Calculated properties

crystal	space group	system	theory	remark	computed band gap [eV]
Ti4ZrS10	P-3m1	-	r²SCAN+rVV10	-	0.3
BaAs3	P21/c	on the lattice of BaP3	revPBE0	-	2.0
La3CuSnSe7	P63	+2% biaxial strain in the (0001) plane	DFT (PBEsol)	-	1.2
ScPdSn	P-62m	-	WC	-	0.0
FeCo2Al3	I4/mmm	I4/mmm order with 67% unlike pairs	HISS	-	0.0
LiAgTlAlS4	I-4	-	hybrid DFT (HSE06)	-	2.3
BeHgPbSe4	I-4	-	PBEsol+D3(BJ)	doubtful: the gap is so narrow that the bands may be crossed or inverted	0.1
CrRhPtPd	P4mm	-	hybrid DFT (HSE06)	-	0.0